We ran HISS on Cd1 Ge1 K2 Se4(100) [I-42m] (7.9 Å thick film) and found that its IP is 6.71 eV.
When Ac1 H1 O1(110) [F-43m] (4.1 Å thick film) is calculated with r2SCAN meta-GGA, the IP is 4.39 eV.